DFT results

zinc blende GaP, Si interstitial
functional: DFT-r2SCAN
remark: the guest may have taken a host atom's site
dNN(Si–P) at q = 0: 2.23 Å
dNN(Si–P) at q = -1: 2.32 Å
dNN(Si–Ga) at q = -2: 2.31 Å